DFT results

formula & symmetry & case & method & remark & result \\
\hline
amorphous 3:2:1 indium-gallium-zinc oxide & - & Zn atom (bonded to 4 O at 1.90 to 2.07 Å), quenched, defect-free, sample ID 1 & r²SCAN & such values missed their lab check; a learned potential made the glass & ⁶⁷Zn NQCC (C_Q) 19.3 MHz; asymmetry ηQ of the quadrupole coupling tensor 0.59 \\
gas-phase dissociative ionization e⁻ + tBu → CMe2⁺ + CH3 + 2 e⁻ & - & parent molecule: tert-butyl radical & r2SCAN-D4//ωB97X-D3(BJ) & not checked against measurements & 0 K thermochemical limit for the reaction 11.28 eV \\
ordered Hf0.5Zr0.5O2 & Pc & Y substitutional on Zr, polar orthorhombic phase, Hf and Zr in alternate (001) planes, charge -1, atom: O with 1 Hf at 2.05 Å, 1 Zr at 2.08 Å and 1 Y at 2.15 Å, 2.2 Å from the defect & PBEsol ΔSCF on r2SCAN geometries & such values missed their lab check & O 1s core-level shift relative to the same site in the perfect crystal -0.41 eV; ΔEB(O 1s) relative to the perfect-crystal O site average -0.63 eV \\
InAg2Mg & Fm-3m & at the r2SCAN equilibrium geometry & HSE & the lattice has imaginary phonons at 295 K in one or more functionals & ρλ at constant λ 12.2 ×10⁻¹⁶ Ω m² \\
wurtzite AlN doped with 33.3% Cr on the cation sites & - & σ = 0, single SQS configuration, Al32Cr16N48 & GGA-PBEsol & not checked against measurements & a lattice parameter 3.146 angstrom; lattice parameter c 4.984 angstrom \\
oxygen vacancy near the a-Al2O3/a-In3GaZn2O8 interface & - & d = 5.4 Å from interface 1 into a-In3GaZn2O8, first shell 3 In / 1 Zn & TASK & one site in one model; the glass itself may hold the carrier; a nearby site is lower; a lower state of another sort isn't counted; not converged with the cell's size; a lower structure may be missing; the same calculation in HSE06 missed its lab check & (+2/0) charge transition level above the VBM of amorphous In3GaZn2O8 1.82 eV \\
monoclinic (P21/c) ZrO2 with Gd on 6.25% of the cation sites, Si on 3.12% of the cation sites and compensating vacancies on 1.56% of the O sites & - & stress-free, one quasi-random Zr29Gd2SiO63 cell & HSE & not checked against measurements; 4f levels left out & calculated bandgap energy (counting any defect levels) 5.42 eV \\
SiGe:Al (F-43m, N_Al = 7.3×10²⁰ cm⁻³, 3.12% of Ge sites) & - & ordered alloy, periodic dopants in charge state q = 0, undoped lattice parameters from r2SCAN, w/o SOC & TASK on r2SCAN geometries & not checked against measurements & number of delocalised holes introduced per dopant 1 \\
gas-phase dissociative electron attachment e⁻ + InH(NMe2)2 → InH(NMe2) + NMe2⁻ & - & - & ωB97M-V//ωB97X-D3(BJ) & not checked against measurements & 0 K thermochemical limit for the reaction 2.04 eV \\
Si & - & N in an interstitial position, net charge +1 per defect, number density 1 x 10^20/cm^3, scattering by free charge carriers excluded & HSE06 (partly with r2SCAN force constants) + T-matrix and Boltzmann transport & the same calculation in r2SCAN missed its lab check on dopants that give free carriers; from a small supercell, whose images affect the defect strongly & average inverse relaxation time for phonon-defect scattering at 1 THz 0.46 ns⁻¹; average inverse relaxation time for phonon-defect scattering at 1.5 THz 3.7 ns⁻¹; average inverse relaxation time for phonon-defect scattering at 2 THz 36 ns⁻¹; average inverse relaxation time for phonon-defect scattering at 3 THz 64 ns⁻¹; average inverse relaxation time for phonon-defect scattering at 4 THz 100 ns⁻¹; average inverse relaxation time for phonon-defect scattering at 6 THz 86 ns⁻¹ \\
monoclinic Ga2O3 & - & B substitutional on Ga, Ga(tet) site, q = 0, off-center B, isotropic average & PBEsol (partly with r2SCAN force constants) + T-matrix and Boltzmann transport & the same calculation in r2SCAN missed its lab check & defect concentration nd that lowers κL by 10% at room temperature 5.8e+19 cm^-3; defect concentration nd that lowers κL by 50% at room temperature 9.6e+20 cm^-3 \\
gas-phase dissociative ionization e⁻ + AlH3(NEtMe2) → AlH2(NEtMe2) + H⁺ + 2 e⁻ & - & - & B2GP-PLYP-D3(BJ)//ωB97X-D3(BJ) & not checked against measurements & 0 K thermochemical limit for the reaction 17.26 eV \\
isolated slab with 6 metal-atom layers built from bulk P21/c ZrO2 in the (010) orientation & - & each surface carrying 1 added H2O per 27 Å² & PBEsol on r2SCAN+rVV10 geometries & not checked against measurements & ΔE vs. bulk m-phase (P21/c) and free H2O at 0 K 160.5 meV per cation \\
polar orthorhombic (Pca21) Hf0.5Zr0.5O2 with Pb on 6.25% of the cation sites and compensating vacancies on 3.12% of the O sites & - & stress-free, one quasi-random Hf15Zr15Pb2O62 cell, uniform polarization reversal with oxygen crossing the cation planes, through Pbcm & GGA-PBEsol & not checked against measurements & ferroelectric switching energy barrier 131.7 meV per formula unit; reaction energy of polarization switching, E_final − E_initial, without dopant rearrangement 1.1 meV per formula unit; half the switched polarization along c 63.4 μC/cm2 \\
Sn on In's site beside a vacancy of Se in free-standing monolayer InSe & - & - & r2SCAN+rVV10 & not checked against measurements & formation energy when neutral (from α-Sn, solid In and solid Se) 3.10 eV \\
amorphous In-Ga-O with In:Ga = 1:5 & - & O vacancy (charge +1; the missing O was bonded to 1 In and 3 Ga; nearest metals Ga at 1.9 Å, Ga at 2.2 Å, Ga at 2.3 Å, In at 2.5 Å and Ga at 3.4 Å) & HSE06 on r2SCAN geometries & not checked against measurements; a learned potential made the glass; this form is never the stable one in HSE06 & standard deviation of the complete electron paramagnetic resonance line shape from hyperfine coupling to indium, gallium and hydrogen nuclei 90.3 mT; overall ESR hyperfine broadening from In, Ga and H nuclei (standard deviation σ, single dominant nucleus excluded) 18.3 mT; normalized participation ratio of the spin density (~180-atom cell) 0.034 \\
(CH3)3CN* → CH3C(CH3)N* + CH3* on TaN(10-11) (ε phase, N-term.) & - & - & RPBE//rev-vdW-DF2 & not checked against measurements & energy change of the surface reaction, each species adsorbed on its own -0.31 eV \\
SiBr4 on the bare p(2×2)-reconstructed Ge(100) surface with buckled dimers & - & coverage 0.78 per nm², reacted: split into SiBr3 (on Ge) and Br (on Ge), 1 Br-Si bond opened & RPBE-D3//r2SCAN+rVV10 & the same calculation in r2SCAN+rVV10 missed its lab check; other products may be lower & reactive adsorption energy E_ads vs. gas-phase adsorbate (more negative = stronger binding) -1.93 eV \\
ordered Ge0.25Si0.75 & P-4m2 & H in an interstitial position, alloy with an ordered atomic arrangement & DD-RSH-CAM & - & shortest H–Si bond length, q = +1 1.59 angstrom; shortest H–Si bond length, q = -1 1.67 angstrom \\
gas-phase dissociative ionization e⁻ + SnF4(NHMe2) → SnF4⁺ + HNMe2 + 2 e⁻ & - & - & PBE0-D3(BJ)//ωB97X-D3(BJ) & not checked against measurements & 0 K thermochemical limit for the reaction 15.25 eV \\
the reaction cyclo[CH(SiCl2)CHCHCHCH]* → (Cp)* + SiCl2* on Ru/Si-terminated CsCl-type RuSi(110) & - & - & optB88-vdW//rev-vdW-DF2 & not checked against measurements & energy change of the surface reaction, each species adsorbed on its own 0.36 eV \\
P21/c monoclinic phase of HfO2 with Gd dopants on 3.12% of cation sites and Nb co-dopants on 3.12% & - & σ = 0, single SQS configuration, Hf30GdNbO64 & r2SCAN+rVV10 & not checked against measurements & total energy difference with respect to the polar Pca2_1 polymorph -39.0 meV per formula unit \\
bare NiAl (110) substrate & - & surface Al atom (bonded to 6 Ni and 4 Al, and to C of the adsorbate; level with the adsorbate-free surface's top heavy atom; one of 2 alike) beside reacted CF2 (split into CF (on Al and Ni) and F (on Al)), at a coverage of 1.08/nm² & RPBE ΔSCF on r2SCAN+rVV10 geometries & its lab check passed, but had no case like this; its calibration, in a metal, may not carry over; other products may be lower & Al 2p3/2 core-level binding energy relative to EF (calibrated against one experimental peak) 72.53 eV \\
Al3Ti & I4/mmm & Fe substitutional on Ti & r²SCAN & - & q_Bader(Fe) -0.75 e; local magnetic moment on Fe 2.31 Bohr magnetons; trace of the relaxation volume tensor -6.2 Å³; closest Fe-Al contact 2.63 angstrom \\